Relaxed structures from a DFT study of these cases:
- a P vacancy with added F near the interface of Al2O3 on In-terminated InP(001)
- a P vacancy near the interface of Al2O3 on In-terminated InP(001)

They can include metastable forms and reference structures, such as a clean host or a free molecule. Learned potentials proposed many of the starting structures, and made any amorphous part.

A periodic cell (Al58FH2In56O98P47, charge +2), relaxed in r2SCAN:
262
Lattice="11.8136 0 0 0 11.8136 0 0.3338 0.4991 31.6408" pbc="T T T"
In 0.508 0.142 0.064
In 8.981 3.053 0.145
O 7.895 10.861 0.109
In 2.753 3.31 0.211
In 11.503 6.293 0.163
In 6.06 0.04 0.422
In 8.918 9.231 0.901
In 2.931 9.08 0.991
P 4.517 4.75 1.539
P 7.409 1.776 1.698
P 10.285 4.643 1.693
P 1.546 1.714 1.817
P 1.354 7.401 1.84
P 7.311 7.484 1.76
P 10.647 10.777 1.852
P 4.548 10.631 2.032
In 5.89 3.271 3.128
In 8.962 0.3 3.183
In 11.817 3.191 3.17
In 3.06 6.061 3.201
In 8.841 6.086 3.237
In 0.042 9.101 3.298
In 2.973 0.321 3.372
In 5.97 8.979 3.354
P 4.542 1.766 4.736
P 10.367 1.764 4.738
P 1.544 4.607 4.68
P 7.379 4.63 4.732
P 10.359 7.569 4.707
P 7.503 10.558 4.672
P 4.418 7.567 4.774
P 1.55 10.547 4.785
In 6.002 0.207 6.147
In 0.07 6.108 6.143
In 11.837 0.236 6.168
In 3.001 3.167 6.195
In 8.88 3.189 6.205
In 5.938 6.11 6.209
In 3.001 9.08 6.25
In 8.922 9.072 6.179
P 1.526 1.682 7.675
P 7.444 1.672 7.689
P 4.47 4.629 7.694
P 10.393 4.655 7.667
P 1.512 7.58 7.685
P 7.425 7.608 7.669
P 4.518 10.56 7.675
P 10.387 10.552 7.668
In 3.01 0.201 9.121
In 8.919 0.195 9.147
In 5.96 3.152 9.132
In 11.856 3.159 9.125
In 2.995 6.103 9.133
In 8.914 6.134 9.116
In 11.847 9.069 9.124
In 5.96 9.07 9.152
P 4.488 1.672 10.618
P 10.41 1.666 10.641
P 7.447 4.644 10.612
P 1.501 4.654 10.629
P 4.496 7.543 10.629
P 10.378 7.599 10.631
P 1.52 10.535 10.615
P 7.441 10.537 10.649
In 2.998 3.161 12.022
In 2.967 9.001 12.024
In 5.986 0.229 12.091
In 8.929 3.17 12.055
In 5.988 6.093 12.113
In 11.835 6.122 12.092
In 8.899 9.047 12.104
In 11.873 11.991 12.112
P 4.473 10.461 13.449
P 1.562 1.714 13.563
P 7.45 1.755 13.569
P 4.478 4.568 13.573
P 10.393 4.632 13.609
P 7.496 7.524 13.639
P 1.471 7.604 13.621
P 10.363 10.52 13.605
In 2.976 6.054 14.92
In 5.95 9.058 14.945
In 3.028 11.939 14.875
In 8.963 0.311 15.008
In 11.868 3.138 15.018
In 5.955 3.167 15.098
In 11.785 9.042 15.12
In 8.886 5.971 15.152
F 1.518 4.635 15.784
P 4.816 1.236 16.356
P 4.519 7.484 16.449
P 7.402 10.637 16.366
P 1.382 10.746 16.42
P 10.397 1.751 16.631
P 7.369 4.581 16.694
P 10.47 7.368 16.704
In 2.902 9.045 17.445
In 8.847 9.051 17.613
In 6.256 6.451 18.021
In 3.345 2.025 18.084
In 0.191 0.485 18.175
In 8.829 3.059 18.204
In 6.337 11.972 18.349
O 1.396 7.94 18.406
O 7.226 8.157 18.63
O 1.398 2.139 18.685
In 11.848 6.41 18.675
O 7.825 1.419 19.149
O 4.486 3.302 19.182
H 9.648 4.173 19.25
O 2.679 10.135 19.282
O 8.573 10.291 19.351
O 4.079 0.776 19.717
O 3.39 6.019 19.655
O 0.611 4.725 19.842
Al 1.277 9.063 19.761
O 5.638 10.4 19.796
Al 4.561 4.815 20.005
O 6.058 5.805 20.002
Al 7.103 9.337 19.968
O 11.364 9.366 20.005
O 11.51 11.825 20.109
Al 1.058 3.032 20.177
Al 3.914 10.911 20.309
Al 10.052 10.721 20.356
O 11.553 6.967 20.706
Al 4.367 2.265 20.828
Al 7.923 1.435 20.98
O 11.367 2.544 20.963
O 6.214 2.169 21.127
Al 3.037 6.815 21.128
O 2.175 8.318 21.094
O 2.528 2.992 21.176
O 9.494 0.49 21.34
Al 0.364 5.519 21.435
O 7.073 8.267 21.406
O 4.698 4.009 21.608
Al 6.138 6.722 21.57
Al 10.878 8.406 21.564
O 9.472 9.589 21.606
O 8.48 3.088 21.684
Al 11.331 0.879 21.848
O 3.129 10.641 21.954
Al 10.202 3.292 22.133
Al 6.652 3.683 22.146
O 2.035 5.66 22.099
O 4.472 6.919 22.143
O 7.263 11.939 22.127
O 4.238 1.126 22.33
O 10.842 4.918 22.426
O 1.216 0.927 22.54
Al 2.987 4.102 22.596
O 6.852 5.447 22.577
Al 2.111 9.254 22.624
O 9.791 7.442 22.677
Al 8.387 8.6 22.716
O 0.29 9.096 22.691
Al 5.913 1.038 22.838
Al 8.905 11.529 23.031
Al 2.798 12.099 23.022
O 10.797 11.477 23.207
O 10.932 2.268 23.387
O 6.434 2.661 23.574
Al 10.159 6.067 23.693
O 1.54 3.746 23.753
O 2.828 8.116 23.789
O 4.077 4.755 23.876
O 8.487 10.003 23.885
Al 1.016 2.045 23.968
Al 3.756 6.573 24.011
O 7.54 7.722 24.039
Al 11.736 10.262 24.004
O 8.754 1.145 24.142
O 1.772 10.378 24.215
Al 7.126 6.039 24.284
O 2.748 1.249 24.537
O 8.846 5.212 24.457
O 6.096 0.419 24.584
O 11.666 6.382 24.59
Al 7.251 1.744 24.825
Al 1.113 5.118 24.888
O 5.27 6.856 24.861
Al 10.225 1.644 25.098
Al 2.368 9.006 25.258
Al 8.124 8.966 25.317
O 12.013 1.423 25.397
Al 4.969 4.522 25.389
O 6.704 4.748 25.422
O 2.552 5.969 25.389
O 10.953 9.585 25.416
O 6.321 9.571 25.59
O 9.408 7.596 25.747
O 10.157 3.331 25.946
Al 8.447 4.139 25.901
Al 11.326 7.788 25.885
Al 3.642 1.385 26.075
O 4.566 2.941 26.126
Al 5.373 8.173 26.072
Al 6.033 11.238 26.067
O 7.764 2.509 26.262
O 1.207 8.34 26.375
O 3.696 8.763 26.361
O 9.677 0.474 26.473
O 0.994 4.276 26.454
O 4.513 11.797 26.736
O 8.552 9.73 26.912
Al 10.223 10.534 26.902
Al 0.704 0.984 26.998
O 4.458 5.31 27
Al 11.352 3.602 27.242
Al 2.582 5.083 27.157
O 11.067 6.542 27.192
Al 9.3 6.649 27.238
O 6.548 7.445 27.234
O 12.024 11.18 27.236
O 2.345 1.44 27.31
O 8.623 5.049 27.439
O 6.89 12.094 27.399
Al 8.383 1.289 27.597
Al 2.567 8.089 27.749
Al 4.785 3.635 27.895
O 11.487 2.002 28.034
O 1.895 6.429 28.105
Al 5.536 6.318 28.257
Al 7.638 8.858 28.27
O 3.043 3.788 28.374
O 10.785 9.43 28.42
O 4.137 7.539 28.517
Al 5.354 12.153 28.539
O 4.857 2.06 28.614
O 6.138 4.617 28.631
Al 12.056 6.139 28.56
O 6.061 9.681 28.611
O 8.824 7.477 28.663
O 8.56 2.677 28.764
O 11.637 4.437 28.821
O 1.977 9.524 28.847
Al 0.385 10.371 28.772
Al 3.037 1.917 28.945
Al 7.867 4.254 28.911
O 9.194 12.114 29.019
O 3.658 11.943 29.339
Al 10.63 1.232 29.419
Al 5.148 8.55 29.562
Al 9.997 8.401 29.685
O 11.457 7.122 29.807
O 8.453 9.541 29.778
O 6.103 7.09 29.916
O 11.773 11.721 29.892
Al 2.998 10.498 29.97
Al 8.032 11.212 29.998
O 6.429 12.022 30.013
O 1.715 2.16 30.146
Al 0.544 3.502 30.177
O 8.11 4.838 30.612
O 10.893 2.488 30.727
O 4.148 9.364 30.706
H 4.275 2.997 30.86
O 1.266 4.75 31.192
O 10.363 8.44 31.438
O 2.091 10.829 31.43
In 6.785 6.216 31.637

A periodic cell (Al58FH2In56O98P47, charge +2), relaxed in r2SCAN:
262
Lattice="11.8136 0 0 0 11.8136 0 0.3338 0.4991 31.6408" pbc="T T T"
In 0.506 0.137 0.059
In 8.989 3.051 0.146
O 7.906 10.862 0.097
In 2.756 3.303 0.197
In 11.51 6.29 0.157
In 6.071 0.038 0.416
In 8.926 9.231 0.893
In 2.938 9.083 0.995
P 4.526 4.739 1.538
P 7.422 1.769 1.7
P 10.301 4.638 1.694
P 1.559 1.708 1.812
P 1.366 7.395 1.84
P 7.325 7.479 1.758
P 10.656 10.772 1.854
P 4.565 10.627 2.033
In 5.907 3.268 3.128
In 8.978 0.297 3.188
In 11.838 3.187 3.172
In 3.081 6.059 3.201
In 8.86 6.085 3.236
In 0.057 9.097 3.297
In 2.99 0.322 3.369
In 5.99 8.976 3.355
P 4.563 1.762 4.739
P 10.39 1.758 4.744
P 1.57 4.602 4.684
P 7.401 4.626 4.733
P 10.38 7.565 4.711
P 7.523 10.553 4.68
P 4.442 7.563 4.78
P 1.572 10.543 4.783
In 0.097 6.104 6.141
In 6.024 0.209 6.152
In 11.864 0.229 6.173
In 3.033 3.169 6.203
In 8.904 3.188 6.207
In 5.969 6.109 6.214
In 8.949 9.071 6.186
In 3.026 9.081 6.25
P 1.556 1.677 7.677
P 7.471 1.672 7.697
P 4.511 4.626 7.708
P 10.424 4.651 7.667
P 1.542 7.575 7.686
P 7.461 7.603 7.681
P 10.418 10.544 7.682
P 4.542 10.561 7.681
In 3.041 0.205 9.133
In 11.884 3.152 9.123
In 3.033 6.108 9.134
In 8.961 6.134 9.125
In 11.878 9.052 9.134
In 8.949 0.197 9.153
In 6.004 3.155 9.154
In 5.996 9.076 9.151
P 4.519 1.678 10.634
P 10.444 1.664 10.647
P 7.519 4.636 10.636
P 1.534 4.653 10.62
P 4.533 7.551 10.633
P 1.543 10.531 10.619
P 10.426 7.579 10.665
P 7.481 10.531 10.653
In 3.004 3.16 12.027
In 3.011 9.024 12.024
In 6.029 0.233 12.09
In 9.017 3.18 12.104
In 6.058 6.114 12.094
In 11.888 6.088 12.122
In 8.936 9.04 12.115
In 11.882 11.971 12.121
P 1.581 1.684 13.549
P 4.539 4.57 13.54
P 4.525 10.468 13.459
P 7.508 1.748 13.565
P 1.513 7.608 13.64
P 10.373 10.513 13.635
P 10.514 4.597 13.707
P 7.534 7.533 13.664
In 3.28 6.283 14.81
In 3.087 11.963 14.873
In 6.043 9.135 14.978
In 8.943 0.276 15.06
In 11.912 2.985 15.132
In 6.008 3.155 15.071
In 11.818 9.054 15.149
In 8.949 5.977 15.161
F 1.771 3.899 16.322
P 4.718 1.392 16.39
P 1.447 10.742 16.409
P 4.632 7.561 16.511
P 7.298 10.767 16.474
P 10.415 1.634 16.697
P 7.434 4.552 16.672
P 10.46 7.427 16.72
In 2.932 9.051 17.489
In 8.817 9.138 17.59
In 3.085 2.662 17.677
In 6.37 6.412 18.02
In 0.296 0.413 18.224
In 8.857 3.002 18.214
O 1.4 7.95 18.413
In 6.056 0.346 18.499
O 7.274 8.14 18.626
O 1.391 2.139 18.698
In 11.828 6.437 18.694
O 7.785 1.415 19.145
O 4.383 3.357 19.106
H 9.653 4.158 19.234
O 2.65 10.158 19.305
O 8.585 10.278 19.375
O 3.371 6.053 19.643
O 4.221 0.729 19.69
O 0.602 4.725 19.837
Al 1.267 9.068 19.776
O 5.605 10.318 19.81
Al 4.54 4.846 19.983
O 6.054 5.806 19.992
Al 7.101 9.333 19.954
O 11.35 9.355 20.002
O 11.524 11.81 20.146
Al 1.03 3.022 20.18
Al 3.925 10.892 20.326
Al 10.049 10.718 20.365
Al 4.319 2.256 20.739
O 11.557 6.969 20.723
Al 7.908 1.439 20.97
O 11.343 2.54 20.964
O 6.188 2.19 21.082
Al 3.027 6.825 21.13
O 2.17 8.329 21.107
O 2.506 2.981 21.163
O 9.482 0.491 21.34
Al 0.361 5.511 21.437
O 7.084 8.259 21.398
O 4.672 4.012 21.56
Al 6.135 6.728 21.564
Al 10.87 8.409 21.575
O 9.48 9.604 21.636
O 8.462 3.09 21.673
Al 11.314 0.879 21.862
O 3.125 10.647 21.972
Al 10.181 3.291 22.133
Al 6.623 3.686 22.116
O 2.034 5.655 22.092
O 4.468 6.92 22.135
O 7.237 11.955 22.112
O 4.205 1.159 22.298
O 10.832 4.915 22.422
O 1.199 0.929 22.545
Al 2.985 4.088 22.576
O 6.836 5.444 22.565
Al 2.102 9.262 22.64
O 9.782 7.439 22.678
Al 8.378 8.599 22.716
O 0.282 9.103 22.694
Al 5.878 1.054 22.81
Al 8.886 11.524 23.024
Al 2.793 12.121 23.006
O 10.779 11.484 23.229
O 10.915 2.268 23.387
O 6.41 2.665 23.545
O 1.532 3.742 23.741
Al 10.15 6.062 23.691
O 2.82 8.108 23.792
O 4.076 4.744 23.855
O 8.459 10.004 23.887
Al 1.005 2.045 23.969
Al 3.748 6.563 23.999
O 7.528 7.714 24.036
Al 11.723 10.262 24.012
O 8.731 1.144 24.131
O 1.754 10.364 24.234
Al 7.12 6.028 24.273
O 8.838 5.201 24.449
O 2.739 1.249 24.532
O 6.065 0.426 24.565
O 11.659 6.375 24.587
Al 7.226 1.748 24.8
Al 1.106 5.109 24.881
O 5.258 6.842 24.859
Al 10.209 1.63 25.086
Al 2.355 8.992 25.265
Al 8.109 8.959 25.316
O 12.001 1.421 25.395
Al 4.957 4.524 25.38
O 6.694 4.739 25.413
O 2.55 5.952 25.382
O 10.938 9.573 25.418
O 6.304 9.564 25.587
O 9.394 7.584 25.744
O 10.142 3.318 25.944
Al 8.435 4.127 25.895
Al 11.314 7.779 25.885
Al 6.017 11.237 26.046
Al 3.634 1.38 26.067
O 4.555 2.939 26.118
Al 5.361 8.162 26.067
O 7.745 2.498 26.246
O 0.984 4.266 26.445
O 1.195 8.325 26.382
O 3.685 8.746 26.367
O 9.665 0.461 26.46
O 4.501 11.79 26.728
O 8.541 9.717 26.912
Al 10.21 10.524 26.9
Al 0.695 0.973 26.991
O 4.45 5.303 27
Al 11.343 3.588 27.234
Al 2.574 5.07 27.151
O 11.054 6.528 27.189
Al 9.287 6.638 27.235
O 6.535 7.437 27.234
O 12.013 11.171 27.234
O 2.336 1.429 27.303
O 8.608 5.038 27.433
O 6.879 12.081 27.387
Al 8.371 1.277 27.58
Al 2.559 8.075 27.754
Al 4.778 3.625 27.888
O 11.48 1.99 28.03
O 1.886 6.414 28.102
Al 5.526 6.308 28.258
Al 7.628 8.847 28.27
O 3.034 3.776 28.368
O 10.777 9.418 28.416
O 4.126 7.526 28.529
Al 5.349 12.141 28.531
O 4.85 2.05 28.607
O 6.129 4.607 28.631
Al 12.046 6.125 28.553
O 6.056 9.673 28.619
O 8.815 7.465 28.661
O 8.549 2.662 28.752
O 11.63 4.423 28.813
Al 0.376 10.361 28.769
Al 3.031 1.903 28.936
Al 7.859 4.24 28.906
O 1.967 9.514 28.85
O 9.189 12.099 29.002
O 3.653 11.931 29.332
Al 10.62 1.221 29.412
Al 5.142 8.539 29.566
Al 9.992 8.389 29.681
O 11.447 7.105 29.803
O 8.448 9.528 29.779
O 6.099 7.08 29.918
O 11.766 11.711 29.891
Al 2.992 10.488 29.969
Al 8.028 11.201 29.988
O 6.427 12.016 30.008
O 1.714 2.148 30.144
Al 0.542 3.491 30.167
O 8.11 4.823 30.608
O 10.89 2.478 30.722
O 4.143 9.357 30.708
H 4.286 3.002 30.849
O 1.266 4.739 31.184
O 10.373 8.439 31.432
O 2.094 10.827 31.434
In 6.789 6.206 31.635

A periodic cell (Al58FH2In56O98P47), relaxed in r2SCAN:
262
Lattice="11.8136 0 0 0 11.8136 0 0.3338 0.4991 31.6408" pbc="T T T"
In 0.5 0.155 0.056
In 8.975 3.068 0.141
O 7.879 10.865 0.098
In 2.743 3.323 0.223
In 11.507 6.294 0.156
In 6.055 0.054 0.421
In 8.909 9.236 0.883
In 2.917 9.097 0.978
P 4.503 4.768 1.549
P 7.401 1.791 1.7
P 10.275 4.658 1.696
P 1.527 1.728 1.82
P 1.346 7.418 1.841
P 7.295 7.499 1.756
P 10.629 10.79 1.844
P 4.533 10.647 2.027
In 5.88 3.287 3.144
In 8.952 0.312 3.2
In 11.801 3.206 3.195
In 3.049 6.083 3.226
In 8.828 6.105 3.248
In 11.84 9.12 3.305
In 2.958 0.336 3.385
In 5.957 9 3.368
P 4.524 1.786 4.745
P 1.527 4.63 4.699
P 7.364 4.652 4.742
P 10.342 7.594 4.714
P 7.484 10.58 4.691
P 10.348 1.779 4.76
P 4.405 7.593 4.795
P 1.531 10.565 4.793
In 5.98 0.235 6.184
In 11.823 0.25 6.207
In 2.984 3.184 6.23
In 8.857 3.211 6.24
In 5.927 6.13 6.245
In 11.865 6.139 6.175
In 8.908 9.095 6.214
In 2.975 9.102 6.285
P 1.512 1.694 7.702
P 7.411 1.707 7.722
P 4.448 4.657 7.718
P 10.378 4.682 7.682
P 1.478 7.617 7.722
P 7.415 7.629 7.697
P 4.482 10.596 7.698
P 10.37 10.571 7.704
In 2.98 0.216 9.202
In 8.902 0.232 9.19
In 5.923 3.184 9.198
In 11.839 3.182 9.16
In 2.961 6.124 9.176
In 8.918 6.164 9.17
In 5.93 9.099 9.177
In 11.824 9.104 9.215
P 7.439 4.677 10.636
P 4.448 7.593 10.637
P 7.41 10.566 10.648
P 4.434 1.717 10.682
P 10.395 1.704 10.663
P 1.484 4.66 10.66
P 10.381 7.601 10.709
P 1.477 10.583 10.714
In 5.957 0.252 12.124
In 8.932 3.211 12.115
In 5.966 6.153 12.111
In 2.922 9.003 12.116
In 8.866 9.09 12.137
In 11.844 0.283 12.244
In 2.909 3.162 12.152
In 11.841 6.088 12.2
P 4.412 10.531 13.476
P 7.467 1.741 13.564
P 4.504 4.6 13.556
P 7.398 7.619 13.64
P 10.307 10.569 13.619
P 10.368 4.632 13.694
P 1.505 7.535 13.732
P 1.42 1.867 13.774
In 2.949 12 14.924
In 3.246 6.156 15.05
In 5.93 9.21 15.015
In 8.96 0.367 15.13
In 5.989 3.173 15.067
In 8.871 6.116 15.134
In 11.645 8.98 15.101
In 11.663 3.264 15.486
P 4.707 1.361 16.354
P 1.377 10.588 16.359
P 7.27 10.798 16.468
P 7.456 4.543 16.645
P 4.625 7.618 16.57
F 2.781 4.669 16.738
P 10.4 7.438 16.702
P 10.501 1.453 16.828
In 2.788 8.926 17.595
In 8.806 9.149 17.56
In 3.207 2.717 17.695
In 0.567 5.509 17.715
In 6.385 6.398 17.984
In 8.915 2.902 18.149
O 1.329 7.519 18.275
In 6.071 0.31 18.46
O 7.286 8.117 18.624
In 1.003 11.726 18.606
O 1.549 1.974 18.732
O 7.752 1.393 19.16
O 4.51 3.289 19.157
O 2.672 10.355 19.158
H 9.56 4.056 19.273
O 8.563 10.266 19.393
O 3.483 5.991 19.602
O 4.301 0.712 19.722
O 0.708 4.599 19.755
Al 0.756 8.167 19.775
O 5.601 10.255 19.813
O 11.167 9.214 19.915
Al 7.099 9.305 19.931
Al 4.652 4.799 19.979
O 6.143 5.776 19.992
Al 1.108 2.911 20.168
Al 10.046 10.686 20.336
Al 3.954 10.867 20.28
O 11.62 11.657 20.275
Al 4.37 2.216 20.764
O 11.693 7.021 20.814
O 2.188 8.279 20.897
Al 7.933 1.413 20.959
O 11.41 2.464 20.955
Al 3.091 6.786 21.06
O 6.22 2.155 21.15
O 2.574 2.918 21.179
O 9.521 0.486 21.314
Al 0.418 5.458 21.274
O 7.106 8.256 21.407
Al 6.181 6.71 21.536
O 4.729 4.002 21.58
Al 10.799 8.406 21.608
O 8.495 3.066 21.687
O 9.479 9.669 21.712
Al 11.36 0.815 21.846
O 3.138 10.611 21.913
O 2.083 5.615 22.011
Al 10.232 3.25 22.073
Al 6.673 3.67 22.128
O 4.506 6.921 22.102
O 7.28 11.935 22.133
O 4.235 1.104 22.34
O 10.875 4.897 22.303
Al 2.09 9.225 22.449
Al 3.028 4.075 22.546
O 1.231 0.903 22.56
O 6.878 5.442 22.567
O 0.283 9.12 22.635
O 9.731 7.417 22.656
Al 8.348 8.622 22.738
Al 5.918 1.05 22.809
Al 8.919 11.5 23.003
Al 2.809 12.05 23.029
O 10.8 11.508 23.265
O 10.951 2.299 23.393
O 6.441 2.677 23.575
Al 10.196 6.005 23.584
O 1.57 3.742 23.726
O 2.789 8.093 23.669
O 4.091 4.756 23.842
Al 1.037 2.047 23.95
Al 3.761 6.572 23.934
O 8.456 10.014 23.923
Al 11.767 10.273 23.979
O 8.767 1.137 24.126
O 7.518 7.729 24.064
O 1.791 10.385 24.165
Al 7.183 6.027 24.252
O 8.887 5.206 24.425
O 2.759 1.235 24.542
O 11.654 6.363 24.544
O 6.101 0.432 24.582
Al 7.271 1.745 24.797
Al 1.127 5.115 24.837
O 5.241 6.846 24.847
Al 10.245 1.64 25.056
Al 2.363 8.978 25.152
O 2.556 5.981 25.345
Al 8.111 8.971 25.335
O 12.031 1.453 25.395
Al 4.985 4.572 25.359
O 6.73 4.777 25.417
O 10.963 9.584 25.385
O 6.311 9.584 25.611
O 9.396 7.62 25.762
Al 11.314 7.78 25.837
O 10.164 3.331 25.941
Al 8.469 4.141 25.883
Al 5.366 8.168 26.04
Al 3.655 1.41 26.06
O 4.567 2.981 26.112
Al 6.038 11.26 26.06
O 7.769 2.515 26.242
O 1.209 8.335 26.303
O 3.684 8.77 26.28
O 1.003 4.295 26.422
O 9.691 0.482 26.464
O 4.528 11.83 26.749
O 8.558 9.749 26.92
Al 10.235 10.54 26.868
Al 0.717 0.997 26.983
O 4.459 5.341 26.985
Al 2.583 5.107 27.116
Al 11.371 3.609 27.215
O 11.073 6.554 27.171
Al 9.305 6.66 27.234
O 6.551 7.463 27.222
O 12.03 11.192 27.214
O 2.356 1.459 27.305
O 8.633 5.058 27.426
O 6.9 12.107 27.404
Al 8.394 1.301 27.575
Al 2.566 8.12 27.679
Al 4.782 3.662 27.868
O 11.503 2.016 28.027
O 1.903 6.459 28.068
Al 5.532 6.338 28.233
Al 7.651 8.872 28.27
O 3.04 3.818 28.353
O 10.798 9.438 28.407
Al 12.069 6.158 28.534
O 4.141 7.588 28.462
Al 5.357 12.194 28.53
O 4.856 2.097 28.611
O 6.141 4.637 28.606
O 6.091 9.695 28.646
O 8.564 2.691 28.748
O 8.829 7.483 28.666
O 11.656 4.453 28.795
O 1.984 9.551 28.806
Al 0.389 10.391 28.751
Al 3.039 1.947 28.934
Al 7.867 4.267 28.892
O 9.192 12.134 29.018
O 3.664 11.97 29.339
Al 10.629 1.252 29.402
Al 5.141 8.562 29.548
Al 10.012 8.412 29.675
O 11.468 7.128 29.794
O 8.478 9.557 29.778
O 6.064 7.085 29.912
Al 2.997 10.516 29.947
O 11.776 11.741 29.874
Al 8.022 11.225 29.983
O 6.426 12.054 30.009
O 1.719 2.183 30.14
Al 0.545 3.521 30.159
O 8.099 4.846 30.601
O 10.892 2.51 30.712
O 4.132 9.372 30.69
H 4.267 3.026 30.86
O 1.259 4.768 31.185
O 10.371 8.444 31.432
O 2.08 10.839 31.406
In 6.769 6.221 31.633
